Crystal & Symmetry & Method & Remark & Formation energy referenced to the Fmm2 phases of ZrSi$_{3}$O$_{8}$ and ZrSn$_{3}$O$_{8}$ [meV/atom] \\
\hline
ZrSn2SiO8 & Cm & rigid-ion Morse (force field) & doubtful: the cell and its end members may not have kept one structure & 9.703 \\